First-principles data

an O vacancy near the interface of amorphous La2O3 on amorphous HfO2, 1.3 Å into the amorphous HfO2 from interface 1, at a site bonded to 3 Hf + 1 La
functional: HISS
remark: one site in one model; a metastable level in HSE06; the glass itself may hold the carrier; the defect moves or rebonds away from this site; a nearby site is lower; a lower state of another sort isn't counted; includes a wider rearrangement of the stack; a lower structure may be missing; the same calculation in HSE06 missed its lab check
Fermi level above the amorphous La₂O₃ VBM at which charge states +2 and +1 have equal formation energy: 4.91 eV

the aqueous cleavage of the In-N bond of In(NH2)2(NH3)-NHIn(NH2)2(NH3) (a cluster model of InN) by HCl, 3 further explicit waters, etchant at 1 mol/L, its parts already together, a path on which the metal first binds the new group
functional: r2SCAN-D4/SMD//B3LYP-D4
remark: this method missed its lab check; the change with temperature is unreliable; the metal has fewer neighbors than in many solids, so may react far more easily than its film; the metal may hold too few waters; ωB97M-V's barriers on metals are below measured ones; forms with a further bridge, which can be much lower, were left out
log10 of the Eyring rate constant per bond (s⁻¹) at 80 °C and 1 M preassociated etchant: 4.0

alpha-quartz GeO2 in P3121, Ti on Ge's site, charge 0, atom: Ge with 4 O at 1.74 to 1.76 Å, 3.2 Å from the defect
functional: PBEsol ΔSCF on r2SCAN geometries
remark: such values missed their lab check
Ge 2p core-level shift relative to the perfect crystal: -0.14 eV

gaseous PtCl(CO)2, name: dicarbonylchloroplatinum
functional: binary-encounter-Bethe (BEB) theory on G0W0 levels//ωB97X-D3(BJ)
remark: not checked against measurements
peak value of the total electron ionisation cross-section Q_ion: 15.6 Å²
electron energy at the ionization cross section maximum: 80 eV

PdSi (palladium monosilicide) in Pnma, #62, suspended (010)-oriented film, 0.17 nm in thickness,, thickness of 1 atomic plane
functional: RPBE on rescaled r2SCAN geometries
remark: as cut, the layer is separate chains rather than a bonded sheet; partly reconstructed from the ideal cut
N(EF): 0.917 states/(eV atom)

TiC (titanium carbide) in Fm3̄m, #225, Arᵢ diffusion, Ar on the C site with that atom kicked out in the ground state, at the highest saddle point for 3D diffusion, where Ar has 3 Ti and 4 C neighbors and host C is off-lattice
functional: DFT-r2SCAN
shortest Ar-Ti interatomic distance: 2.09 Å
shortest Ar-C interatomic distance: 2.55 Å
distance from Ar to the nearest ideal C lattice site (vacant): 1.35 Å
jump length λ of the argon atom: 2.57 Å

coplanar F_S–V_S defect pair in 2D 2H-WS₂ (free-standing monolayer)
functional: DFT-HSE06
stable charge state at midgap Fermi level: 0.00 e
upper end of the range of stable charges: 1 e
lowest stable charge state: -1 e

bond cleavage in AlH(CH₃)₂* yielding Al(CH₃)₂* and H* on the Al/Ir-terminated (110) facet of IrAl decorated with Ir adatoms at 15.6 nm⁻², in-plane cell area 1.02 nm²
functional: rev-vdW-DF2
remark: this method missed its lab check on clean surfaces' barriers; the clean surface was searched harder than the layer; the clean surface's value is doubtful
transition-state energy relative to that on the clean surface, both referenced to the gas phase: -0.37 eV

4H-silicon carbide, Mg on the Si site adjacent to a native C interstitial, 4H polytype, charge +1, spin 1/2, on the quasi-cubic site of Si, about Cs symmetry, nucleus: Si with 4 C at 1.88 to 1.91 Å, 2.39 Å from the atom with the most spin
functional: DFT-HSE06
remark: the isotropic part lacks core polarization
²⁹Si a_iso: -59.4 MHz
anisotropic part b of the silicon-29 hyperfine interaction (where A∥ = a + 2b): -4.17 MHz

non-crystalline ZrO₂ layer over a non-crystalline Al₂O₃ underlayer, O atom (bonded to 3 Zr at 2.04 to 2.21 Å; 2.0 Å from the defect's centre; 1.0 Å into the amorphous ZrO2 from the interface) at an O vacancy (charge +1; spin moment 1 μB; 1.8 Å into the amorphous ZrO2 from the interface) in a stack
functional: HSE06 ΔSCF
remark: atoms' shifts narrowly missed their lab check; one small model of the interface; the mean of any spin-split line
O 1s core-level shift with respect to the mean binding energy in the interior of a-ZrO₂ without the defect: 0.50 eV

HfAl₃ in I4/mmm, #139, off-stoichiometric, +0.2 at.% Hf, Strukturbericht D0_22
functional: PBEsol + transition-state theory with r2SCAN vibrations
remark: the same calculation in r2SCAN missed its lab check on diffusion in compounds; a lower path may exist
activation energy for net-transport (non-tracer) diffusion of whole formula units in the basal plane at 300 °C: 2.84 eV
log10 of the mass-transport (not tracer) diffusion coefficient of whole formula units in cm²/s at 100 °C in the basal plane: -41.9
log10 of the mass-transport (not tracer) diffusion coefficient of whole formula units in cm²/s at 300 °C in the basal plane: -28.6
log10 of the mass-transport (not tracer) diffusion coefficient of whole formula units in cm²/s at 400 °C in the basal plane: -24.8

AlN (aluminum nitride), Y on the Al site adjacent to Zn on the Al site, charge +1, spin 1, about C1 symmetry, nucleus: Al with 4 N at 1.87 to 1.91 Å, 4.34 Å from the atom with the most spin
functional: DFT-HSE06
remark: the isotropic part lacks core polarization
²⁷Al principal hyperfine constant Aii (smallest in magnitude): -11.1 MHz
²⁷Al principal hyperfine constant Aii (middle in magnitude): -12.8 MHz
largest-magnitude principal value of the ²⁷Al hyperfine tensor: -12.9 MHz

the reactant complex of the gas-phase protolysis Ti(NH2)2Br2 + NH3 → Ti(NH2)3Br + HBr, singlet
functional: ωB97M-V//ωB97X-D3(BJ)
remark: not checked against measurements
ΔH_298 with respect to the isolated reactants: -62.4 kJ/mol

amorphous InGaZnO4 of low density (4.75 g/cm³), In atom (neighbours O at 2.09, 2.10, 2.14, 2.21 and 2.22 Å; nearest metal Ga at 2.99 Å; 3.76 Å from the defect) at an O vacancy with one H 3.1 Å away (charge 0; as H on metal; the missing O was bonded to 1 In, 1 Ga and 1 Zn; the metals nearest to the vacant site are In at 1.7 Å, Zn at 2.2 Å, Zn at 3.2 Å, In at 3.4 Å and Ga at 3.4 Å)
functional: DFT-r2SCAN
remark: not checked against measurements; a learned potential made the glass; this method's Ga and In couplings were 30 to 70% too small in two measured radicals; the isotropic part lacks core polarization; this form is never the stable one in HSE06
isotropic hyperfine constant A_iso of ¹¹⁵In: 125 MHz
¹¹⁵In hyperfine coupling tensor principal component (smallest in magnitude): 122 MHz
intermediate-magnitude principal value of the ¹¹⁵In hyperfine tensor: 123 MHz
¹¹⁵In hyperfine coupling tensor principal component (largest in magnitude): 131 MHz

Si_Ga near the SiO₂/GaN polar-face interfaces, 3.3 Å into the GaN from interface 1 (Ga-face (0001) GaN against SiO₂), site bonded to 4 N
functional: DFT-HSE06
remark: one site in one model; one charge is only metastable; this method missed its lab check; includes rebonding
1D configuration coordinate offset ΔQ, charge states 0/-1: 3.3 amu^½ Å

an extra Cl atom in amorphous Ta4N5, in one cell, at the most stable site, with nearby atoms Ta 2.41, Ta 2.74, Ta 2.81, Ta 2.99 Å away, without zero-point energy
functional: RPBE on rescaled r2SCAN geometries
remark: not checked against measurements; a most stable site has a host atom moved to another place, and a lower one may have been missed; a learned potential made the glass
incorporation energy per atom at the most stable site (Cl₂ gas reference): -0.86 eV

Ti segregated at the Σ3 (112)[11̄0] symmetric tilt grain boundary in fcc Ir, one impurity atom per 0.72 nm²
functional: DFT-r2SCAN
remark: not checked against measurements
solute segregation energy at the fracture surface, lowest-energy site of both surfaces, relative to a substitutional site in bulk Ir (negative means attraction to the surface): -0.29 eV

bare α-Al2O3(0001), ordered monolayer of the carboxylic acid C8H8O2 (R-COOH → RCOO* + H*, R = benzyl, H* on a surface anion), 2.56 molecules per nm², 1 per cell
functional: r2SCAN+rVV10 on rev-vdW-DF2 geometries
remark: this kind of calculation missed its lab check; such changes were mostly too negative
change in work function after coating, taken as the vacuum-level step with band bending neglected: -1.42 eV

monoclinic zirconia in P2₁/c, #14, Bi on the Zr site, N↑ − N↓ equivalent to 1 μB at q = 0 and 0 μB at q = -1
functional: DFT-r2SCAN
remark: one charge is never the lowest (negative U); the host also self-traps holes; such barriers missed their lab check, and real ones can be far lower
hole capture barrier Eb (classical, CCD, initial charge state q = -1): 0.11 eV
Marcus-theory energy barrier to hole capture, initial charge -1: 0.07 eV

α-cristobalite SiO2(101) with 4.9 single silanols per nm², band of the O-H stretch of hydrogen-bonded OH bonded to Si (one mode per cell) at the reacting site before the step O-HfCl3* + NH3 → O-HfCl2(NH2)* + HCl (earlier: HfCl4 binds at O-H and loses Cl as HCl), 1.6 nm² cell
functional: r2SCAN+rVV10
remark: not checked against measurements
integrated IR absorption intensity per cell, polarised along the surface normal: 110 km/mol

OH on (111)-oriented diamond with a single hydrogen atom bonded to every surface carbon, coverage 1.14 per nm², reacted: OH2 (with H from the surface, unbound)
functional: r2SCAN+rVV10
E_ads,nl (nonlocal dispersion part of the adsorption energy): -0.07 eV

otherwise clean Si(001)-2×1, reaction CH3* + H* → CH4(g) (recombinative desorption) at facing atoms of two dimer rows (Si-CH3 and Ge-H), 2.36 nm² cell
functional: rev-vdW-DF2//r2SCAN+rVV10
remark: r2SCAN+rVV10 missed its lab check on barriers; a bare dimer is flat rather than buckled in some state; a spin crossing wasn't calculated
activation energy: 2.33 eV

Si(001)-2×1 with adsorbed H on all spectator sites, gain peak (mostly the symmetric B-H stretch of BH2 bonded to two Si) in the infrared difference spectrum (after less before, reacting groups only, field normal to the surface, 20 cm-1 line width) of the step BH3(g) → BH2* + H* (at neighbouring atoms of two dimers in one row (bare Si and bare Si)), in-plane cell area of 2.4 nm²
functional: r2SCAN+rVV10
remark: not checked against measurements; the product may have lower forms
IR intensity gain per cell, expressed as a single line of equal peak height: 5.3 km/mol

BeO (beryllium oxide) in P6₃mc, #186, wurtzite, uniaxial tension along [21̄1̄0], all other stress components relaxed
functional: RPBE
remark: the same calculation in r2SCAN missed its lab check; in r2SCAN an instability sets in before the peak
ideal tensile strength σ_ideal at the first Cauchy stress maximum: 40.0 GPa